First-principles data

compound & symmetry & system & method & result \\
\hline
TaRu$_{2}$ & Pnma & (112) face & r²SCAN & specific surface energy 3.01 J m-2 \\
SrMg$_{3}$Ga & P2$_{1}$/m & - & r2SCAN with the coupling to phonons & γ (r2SCAN, with SOC correction if any) 7.15 mJ/(mol K²) \\
MnPtSeO$_{6}$ & P-31c & - & PBEsol+DMFT at 600 K with no U on the anions & threshold energy hν for an absorption coefficient of 5 per μm (insulator, DMFT) 2.2 eV; α$_{DMFT}$(λ = 633 nm) 1.3 per μm; DMFT reflectance at 633 nm 25 %; E$_{g}$ (paramagnetic, DMFT optics) 1.8 eV; DMFT-calculated solar absorptivity at a film thickness of 200 nm 32.4 % \\
Ba(O$_{2}$)$_{2}$ & C2/c & (112) face & r2SCAN+rVV10 & specific surface energy 0.47 J m-2 \\